Computed values

Crystal, Symmetry, Method, Result
La2ScCrSe6, P21/c, DFT (r2SCAN), average net Bader charge per La atom 1.88 e; average net Bader charge per Sc atom 1.78 e; average net Bader charge per Cr atom 1.30 e; average net Bader charge per Se atom -1.14 e
Ni2AgGa, P4/mmm, DFT (r2SCAN), unscreened plasma energy of the conduction electrons 3.64 eV; minimum unscreened ħω_p over polarizations 3.13 eV; lowest volume plasmon energy Ep 11.94 eV; LSPR quality factor −ε′/ε″ (λ = 633 nm) 0.41; opaque-surface solar absorptance α_sol 37 %; luminous transmittance of a 10 nm thick film 29 %